DFT results

| Crystal | Space group | Case | Functional | Remark | Result |
|---|---|---|---|---|---|
| hexagonal Mo1 Ni1 P2 (101̄0) | P6₃/mmc | 8.7 Å thick film | DFT (r2SCAN) | doubtful: it includes the strain energy of another functional's geometry | surface energy 1.82 J/m2 |
| CaCu5-type LaNi₅ | - | potassium at the lanthanum position (K_La), doped with 25% potassium | DFT-PBEsol | - | lattice constant a 4.930 Å; lattice constant c 3.899 Å; mean distance from the doped site to its 18 nearest neighbours 3.057 Å; change in volume per atom 0.131 % |
| cubic O4 Si1 Ti1 | F4̄3m | neutral silicon-on-titanium antisite (Si_Ti), 24-atom simulation cell, with respect to the elemental phases | DFT (LDA) | - | defect formation energy 1.26 eV |
| tetragonal ordered Sn₀.₂₅Si₀.₇₅ | P4̄m2 | - | HSE06@PBE | - | theoretical widest gap near the Fermi level 0.718 eV; theoretical gap between filled and empty levels 0.718 eV |
| monoclinic Bi1 Se4 Ta1 | Cm | 2D slab, layer count 1 | DFT (LDA) | - | work function 5.62 eV |
| CdI2-type SnSe₂ | - | - | PBE+D3 | - | hole mass (harmonic mean over directions) 0.571 m_e |
| Fe2Co | - | (010) film, about 8 Å thick ({110} on the underlying cubic axes), with Mn for the outermost Fe | DFT-PBEsol | - | work function 4.92 eV |
| tetragonal In1 Li3 (1 0 0) | I4/mmm | 6.3 Å thick film | DFT-PBE | - | mean distance to the nearest neighbour 2.866 Å; distance between the film's outermost nuclei 4.391 Å; shortest distance between two atoms 2.833 Å |
| tetragonal ordered Mg₀.₅Zn₀.₅O | P4̄m2 | silver at the magnesium position (Ag_Mg), 1 out of 8 | optB88-vdW | - | net spin moment of the cell 1 μB; largest spin moment on one atom 0.323 μB |
| LuAuGe | P63mc | (11-20) surface, 4.4 Å film | DFT-PBE | - | density of states within about 0.2 eV of the Fermi level 0.413 states/eV per atom |
| Na3LiH4 | Pm-3m | - | r2SCAN+D4 | - | mean electronic relative permittivity 3.018 |
| tetragonal C2 Ta1 V1 (1 1 0) | P4/mmm | 4.4 Å thick film | PET-OMat-S (machine-learned potential) | - | surface energy 1.37 J/m2 |
| orthorhombic Ir2 Si2 Ta1 Zr1 | Pmn2₁ | - | DFT-PBE | - | lattice constant a 3.884 Å; lattice constant b 6.496 Å; lattice constant c 7.387 Å; density 12.70 g/cm³; mean distance to the nearest neighbour 2.532 Å; shortest distance between two atoms 2.420 Å |
| trigonal Pb1 Se3 Sn2 | P3̄m1 | - | DFT-PBEsol | - | energy of formation -0.47 eV/atom |
| Si1 Ti1 | - | film, in (010) orientation,, approx. thickness 8 Å, Ta instead of the outermost Ti | DFT (LDA) | - | density of states within about 0.2 eV of the Fermi level 0.686 states/eV per atom |
| Bi1 Sb1 Te3 | - | arsenic at the tellurium position (As_Te) (next to 2 Bi and 4 Sb) in a sheet, doped with 16.7% arsenic | DFT-PBE | - | work function 5.07 eV |